Computed values

When BaTe3O7 (P21/c) is calculated with a fit to the RPA's screening (on r2SCAN's bands), the range-separation parameter μ is 1.31 Å⁻¹.